Simulation summary

reaction CpH* → (Cp)* + H* on N-terminated ε-TaN(10-11) by harmonic transition-state theory on rev-vdW-DF2 (remark: this method missed its lab check on barriers) -> log10(k_f/s⁻¹) at 200 °C 0.7, log10(k_f/s⁻¹) at 300 °C 3.1, log10(k_f/s⁻¹) at 400 °C 4.7, 300 °C reverse rate constant per site at unit coverages, log10(k/s⁻¹) -3.6, log10 of the reactive uptake coefficient per gas-surface collision at T = 300 °C 0.0
reaction Ir(cyclo[CCH2CH2CHCHCH2CH2CH])* → Ir* + cyclo[CCH2CH2CHCHCH2CH2CH]* on Ir(111) precovered with 3.9 O per nm², supercell area of 1.03 nm² by harmonic transition-state theory on RPBE//rev-vdW-DF2 (remark: the saddle has no imaginary mode on a rigid slab; the layer rearranges into a higher form than its reference, and a lower one may exist; the barrier may be too low, as DFT didn't follow the whole path; DFT didn't follow the whole path) -> log10(k_f/s⁻¹) at 200 °C -8.3, log10(k_f/s⁻¹) at 300 °C -4.5, log10(k_f/s⁻¹) at 400 °C -1.9, 300 °C reverse rate constant per site at unit coverages, log10(k/s⁻¹) 4.2
dissociation of adsorbed AlH₃Cl into adsorbed AlH₃ and Cl on Ru(0001) by harmonic transition-state theory on rev-vdW-DF2 (remark: this method missed its lab check on barriers; DFT didn't follow the whole path) -> log10(k_f/s⁻¹) at 200 °C 4.4, log10(k_f/s⁻¹) at 300 °C 5.8, log10(k_f/s⁻¹) at 400 °C 6.8, 300 °C reverse rate constant per site at unit coverages, log10(k/s⁻¹) 8.9
the reaction Al(CH3CH(CH2)CH3)(Cp)* → Al(CH3CH(CH2)CH3)* + (Cp)* on Al/Ni-terminated NiAl(110) by harmonic transition-state theory on RPBE//rev-vdW-DF2 (remark: the saddle is mainly another motion than the bond's breaking) -> log10(k_f/s⁻¹) at 200 °C 7.2, log10(k_f/s⁻¹) at 300 °C 8.0, log10(k_f/s⁻¹) at 400 °C 8.6, 300 °C reverse rate constant per site at unit coverages, log10(k/s⁻¹) 9.1
reaction MoO2Cl2* + SiH3* → MoO2Cl* + SiH3Cl* on Mo/Si-terminated tetragonal MoSi2(110) by harmonic transition-state theory on optB88-vdW//rev-vdW-DF2 (remark: the same calculation in rev-vdW-DF2 missed its lab check on barriers) -> log₁₀(k_1/s⁻¹), forward step, per site with θ = 1 for each adsorbed reactant, T = 200 °C 5.8, log₁₀(k_1/s⁻¹), forward step, per site with θ = 1 for each adsorbed reactant, T = 300 °C 7.2, log₁₀(k_1/s⁻¹), forward step, per site with θ = 1 for each adsorbed reactant, T = 400 °C 8.2, 300 °C reverse rate constant per site at unit coverages, log10(k/s⁻¹) 8.2
dissociation of adsorbed CH₃OH into adsorbed CH₂OH and H on Mo(111) by harmonic transition-state theory on RPBE//rev-vdW-DF2 -> log10(k_f/s⁻¹) at 200 °C 4.1, log10(k_f/s⁻¹) at 300 °C 5.6, log10(k_f/s⁻¹) at 400 °C 6.6, 300 °C reverse rate constant per site at unit coverages, log10(k/s⁻¹) 4.6, log10 of the reactive uptake coefficient per gas-surface collision at T = 300 °C -7.4
the reaction iPr-amd* + NH3* → HiPr-amd* + NH2* on Cu(111), HiPr-amd: N,N'-diisopropylacetamidine, iPr-amd: N,N'-diisopropylacetamidinate by harmonic transition-state theory on r2SCAN+rVV10//rev-vdW-DF2 (remark: the same calculation in rev-vdW-DF2 missed its lab check on barriers) -> log₁₀(k_1/s⁻¹), forward step, per site with θ = 1 for each adsorbed reactant, T = 200 °C 3.3, log₁₀(k_1/s⁻¹), forward step, per site with θ = 1 for each adsorbed reactant, T = 300 °C 4.7, log₁₀(k_1/s⁻¹), forward step, per site with θ = 1 for each adsorbed reactant, T = 400 °C 5.7, 300 °C reverse rate constant per site at unit coverages, log10(k/s⁻¹) 8.9
elementary step WHOCl₃* + H* → WOCl₃* + H₂* on W(110) by harmonic transition-state theory on r2SCAN+rVV10//rev-vdW-DF2 (remark: the same calculation in rev-vdW-DF2 missed its lab check on barriers; the barrier may be far too high, as the path may not begin at the reactant's lowest pose; only an estimate, as no saddle converged) -> log₁₀(k_1/s⁻¹), forward step, per site with θ = 1 for each adsorbed reactant, T = 200 °C 3.6, log₁₀(k_1/s⁻¹), forward step, per site with θ = 1 for each adsorbed reactant, T = 300 °C 5.3, log₁₀(k_1/s⁻¹), forward step, per site with θ = 1 for each adsorbed reactant, T = 400 °C 6.5, 300 °C reverse rate constant per site at unit coverages, log10(k/s⁻¹) 8.5
elementary step cyclo[CH(SiCl₃)CHCHCHCH]_ads → cyclo[CH(SiCl₂)CHCHCHCH]_ads + Cl_ads at the Si-terminated NbSi₂(10-12) surface by harmonic transition-state theory on r2SCAN+rVV10//rev-vdW-DF2 (remark: the same calculation in rev-vdW-DF2 missed its lab check on barriers; the surface itself rearranges) -> log10(k_f/s⁻¹) at 200 °C -0.7, log10(k_f/s⁻¹) at 300 °C 1.8, log10(k_f/s⁻¹) at 400 °C 3.5, 300 °C reverse rate constant per site at unit coverages, log10(k/s⁻¹) -5.4, log10 of the reactive uptake coefficient per gas-surface collision at T = 300 °C -4.2
the reaction Rh(CH2CHCH2)* + H* → Rh* + CH3CHCH2* on Rh(111) by harmonic transition-state theory on r2SCAN+rVV10//rev-vdW-DF2 (remark: the same calculation in rev-vdW-DF2 missed its lab check on barriers; the saddle is only one stage's, and another may be higher; DFT didn't follow the whole path; the slab's lower magnetic state isn't used) -> log₁₀(k_1/s⁻¹), forward step, per site with θ = 1 for each adsorbed reactant, T = 200 °C 3.7, log₁₀(k_1/s⁻¹), forward step, per site with θ = 1 for each adsorbed reactant, T = 300 °C 5.2, log₁₀(k_1/s⁻¹), forward step, per site with θ = 1 for each adsorbed reactant, T = 400 °C 6.3, 300 °C reverse rate constant per site at unit coverages, log10(k/s⁻¹) 11.0
surface reaction Al(CH₃)₃Br* + TiBr₃* ⟶ Al(CH₃)₂Br* + Ti(CH₃)Br₃* on the Al-terminated Al₃Ti(110) slab by harmonic transition-state theory on rev-vdW-DF2 (remark: this method missed its lab check on barriers; the program warned about an electronic state; close to its periodic image, so may depend on the cell's size; the saddle is only one stage's, and another may be higher; DFT didn't follow the whole path) -> log₁₀(k_1/s⁻¹), forward step, per site with θ = 1 for each adsorbed reactant, T = 200 °C 9.6, log₁₀(k_1/s⁻¹), forward step, per site with θ = 1 for each adsorbed reactant, T = 300 °C 10.0, log₁₀(k_1/s⁻¹), forward step, per site with θ = 1 for each adsorbed reactant, T = 400 °C 10.2
the reaction Al(CH3CH(CH2)CH3)* + H* → Al* + CH3CH(CH3)CH3* on Al/Co-terminated CoAl(110) by harmonic transition-state theory on rev-vdW-DF2 (remark: this method missed its lab check on barriers) -> log₁₀(k_1/s⁻¹), forward step, per site with θ = 1 for each adsorbed reactant, T = 200 °C -7.1, log₁₀(k_1/s⁻¹), forward step, per site with θ = 1 for each adsorbed reactant, T = 300 °C -3.6, log₁₀(k_1/s⁻¹), forward step, per site with θ = 1 for each adsorbed reactant, T = 400 °C -1.2, 300 °C reverse rate constant per site at unit coverages, log10(k/s⁻¹) 3.4
loss of one H atom from adsorbed SiH₂I to the surface, forming SiHI* and H*, on Si-terminated TaSi₂(10-12) by harmonic transition-state theory on rev-vdW-DF2 (remark: this method missed its lab check on barriers) -> log10(k_f/s⁻¹) at 200 °C 11.4, log10(k_f/s⁻¹) at 300 °C 11.8, log10(k_f/s⁻¹) at 400 °C 12.0, 300 °C reverse rate constant per site at unit coverages, log10(k/s⁻¹) 8.4
SiIN(CH₃)₂(ads) → SiN(CH₃)₂(ads) + I(ads) on C54-TiSi₂(131) (Si/Ti termination, a < b < c) by harmonic transition-state theory on optB88-vdW//rev-vdW-DF2 (remark: the same calculation in rev-vdW-DF2 missed its lab check on barriers; a bond is so stretched that an adsorbate may be little more than its pieces; the barrier may be far too high, as the path may not begin at the reactant's lowest pose; the path may not begin at the reactant's pose; the saddle is mainly another motion than the bond's breaking) -> log10(k_f/s⁻¹) at 200 °C -0.1, log10(k_f/s⁻¹) at 300 °C 2.1, log10(k_f/s⁻¹) at 400 °C 3.7
the reaction CH2OH* → CHOH* + H* on Si-terminated Mo5Si3(110) by harmonic transition-state theory on r2SCAN+rVV10//rev-vdW-DF2 (remark: the same calculation in rev-vdW-DF2 missed its lab check on barriers; the barrier may be too low, as DFT didn't follow the whole path) -> log10(k_f/s⁻¹) at 200 °C 7.1, log10(k_f/s⁻¹) at 300 °C 8.2, log10(k_f/s⁻¹) at 400 °C 9.0, 300 °C reverse rate constant per site at unit coverages, log10(k/s⁻¹) 7.2
SiH₃N(CH₃)₂_ad → N(CH₃)₂_ad + SiH₃_ad on ZrSi₂(021) (Si-term., c < a < b) by harmonic transition-state theory on rev-vdW-DF2 (remark: this method missed its lab check on barriers; the path may rise further; only an estimate, as no saddle converged) -> log10(k_f/s⁻¹) at 200 °C 10.2, log10(k_f/s⁻¹) at 300 °C 10.7, log10(k_f/s⁻¹) at 400 °C 11.0, 300 °C reverse rate constant per site at unit coverages, log10(k/s⁻¹) 0.3, log10 of the reactive uptake coefficient per gas-surface collision at T = 300 °C 0.0
Mo(HCl)(NH)Cl₄* → Mo(NH)Cl₄* + HCl* on the Mo/N-terminated β-Mo₂N(001) surface by harmonic transition-state theory on r2SCAN+rVV10//rev-vdW-DF2 (remark: the same calculation in rev-vdW-DF2 missed its lab check on barriers; may include the slab's own magnetism) -> log10(k_f/s⁻¹) at 200 °C 2.5, log10(k_f/s⁻¹) at 300 °C 4.2, log10(k_f/s⁻¹) at 400 °C 5.4
reaction Sc(cyclo[CCHCHCHCH])* → Sc* + cyclo[CCHCHCHCH]* on Al/Sc-terminated Al3Sc(111) precovered with 13.8 Al per nm², supercell area of 1.16 nm² by harmonic transition-state theory on optB88-vdW//rev-vdW-DF2 (remark: the same calculation in rev-vdW-DF2 missed its lab check on clean surfaces' barriers; the surface itself rearranges; DFT didn't follow the whole path) -> log10(k_f/s⁻¹) at 200 °C -13.1, log10(k_f/s⁻¹) at 300 °C -8.6, log10(k_f/s⁻¹) at 400 °C -5.3
reaction MoHCp2* → MoCp2* + H* on Si-terminated Mo3Si(110) by harmonic transition-state theory on r2SCAN+rVV10//rev-vdW-DF2 (remark: the same calculation in rev-vdW-DF2 missed its lab check on barriers) -> log10(k_f/s⁻¹) at 200 °C 8.2, log10(k_f/s⁻¹) at 300 °C 9.3, log10(k_f/s⁻¹) at 400 °C 10.0, 300 °C reverse rate constant per site at unit coverages, log10(k/s⁻¹) 9.3
Al(C₂H₅)₃F(ads) → Al(C₂H₅)₂F(ads) + C₂H₅(ads) on mixed-terminated (Al/Rh) RhAl(110) by harmonic transition-state theory on rev-vdW-DF2 (remark: this method missed its lab check on barriers; a bond is so stretched that an adsorbate may be little more than its pieces) -> log10(k_f/s⁻¹) at 200 °C 12.0, log10(k_f/s⁻¹) at 300 °C 12.3, log10(k_f/s⁻¹) at 400 °C 12.4
Ir(CH₂CHCH₂)(CO)₂(ads) → Ir(CH₂CHCH₂)(CO)(ads) + CO(ads) on mixed-terminated (Al/Ir) IrAl(110) by harmonic transition-state theory on r2SCAN+rVV10//rev-vdW-DF2 (remark: the same calculation in rev-vdW-DF2 missed its lab check on barriers) -> log10(k_f/s⁻¹) at 200 °C 10.0, log10(k_f/s⁻¹) at 300 °C 10.5, log10(k_f/s⁻¹) at 400 °C 10.8, 300 °C reverse rate constant per site at unit coverages, log10(k/s⁻¹) 5.0
IrSi(011) surface step from SiH₄* + Cl* to SiH₃* + HCl* (terminating layer Si, crystal axes b < a < c) by harmonic transition-state theory on optB88-vdW//rev-vdW-DF2 (remark: the same calculation in rev-vdW-DF2 missed its lab check on barriers) -> log₁₀(k_1/s⁻¹), forward step, per site with θ = 1 for each adsorbed reactant, T = 200 °C -2.1, log₁₀(k_1/s⁻¹), forward step, per site with θ = 1 for each adsorbed reactant, T = 300 °C 0.3, log₁₀(k_1/s⁻¹), forward step, per site with θ = 1 for each adsorbed reactant, T = 400 °C 2.0, 300 °C reverse rate constant per site at unit coverages, log10(k/s⁻¹) 1.6
elementary step Al(CH₃O)I₂* + * → AlI₂* + CH₃O* on Al-terminated Al₃Ta(110) by harmonic transition-state theory on rev-vdW-DF2 (remark: this method missed its lab check on barriers; a stray imaginary mode, so a lower structure may lie near) -> log10(k_f/s⁻¹) at 200 °C 3.6, log10(k_f/s⁻¹) at 300 °C 5.3, log10(k_f/s⁻¹) at 400 °C 6.5, 300 °C reverse rate constant per site at unit coverages, log10(k/s⁻¹) 11.1, log10 of the reactive uptake coefficient per gas-surface collision at T = 300 °C 0.0
the reaction Co(Me-amd)* + H* → Co* + HMe-amd* on Si-terminated CoSi2(111), HMe-amd: N,N'-dimethylacetamidine, Me-amd: N,N'-dimethylacetamidinate by harmonic transition-state theory on r2SCAN+rVV10//rev-vdW-DF2 (remark: the same calculation in rev-vdW-DF2 missed its lab check on barriers; only an estimate, as no saddle converged) -> log₁₀(k_1/s⁻¹), forward step, per site with θ = 1 for each adsorbed reactant, T = 200 °C 1.2, log₁₀(k_1/s⁻¹), forward step, per site with θ = 1 for each adsorbed reactant, T = 300 °C 3.2, log₁₀(k_1/s⁻¹), forward step, per site with θ = 1 for each adsorbed reactant, T = 400 °C 4.7, 300 °C reverse rate constant per site at unit coverages, log10(k/s⁻¹) 8.2